Al2ZrSi (I-4m2, No. 119) | r²SCAN+rVV10 | interfacial adhesion work W_adh with Al(001) at the r²SCAN+rVV10 level: 3.41 J/m2
PbMg2O4 (P4122) | DD-r²SCANH with spin-orbit coupling | theoretical E_gap: 3.95 eV
β-W(111)/zircon-type YVO4(100) interface | r²SCAN+rVV10 with HSE06 band edges (remark: this method failed a lab check: a barrier's change between two metals on one substrate) | n-type Schottky barrier height: 0.409 eV | p-type Schottky barrier height: 4.04 eV
zinc-blende ZnTe(110)/cubic NbRuSb(110) interface | r²SCAN+rVV10 | work of separation (WoS): 1.85 J/m2 | shortest interfacial contact distance: 2.64 Å | interface dipole potential: -0.114 eV
cubic NaCl(100)/rock-salt LiH(100) interface | r²SCAN+rVV10 | work of separation (WoS): 0.217 J/m2 | shortest interfacial contact distance: 2.74 Å | interface dipole potential: -0.0602 eV
Al2MgTe4 (Fd-3m, No. 227) | an estimate of the branch point (r²SCAN+rVV10) | branch-point energy relative to the valence band maximum: 0.86 eV
junction between ZnCdSe (Zn content 50%) and MgSe, pseudomorphic on InP(001) | HSE06 + spin-orbit coupling | electron barrier from the first layer into the second layer: 0.932 eV | hole barrier from the first layer into the second layer: 0.841 eV | theoretical band gap Eg of the first layer: 1.75 eV | theoretical band gap Eg of the second layer: 3.52 eV
junction between GeSn (Sn content 12.5%) and SiGe (Ge content 68.75%), pseudomorphic on Si0.3125Ge0.6875(001) | HSE06 + spin-orbit coupling | electron barrier from the first layer into the second layer: 0.0226 eV | hole barrier from the first layer into the second layer: 0.577 eV | theoretical band gap Eg of the second layer: 0.931 eV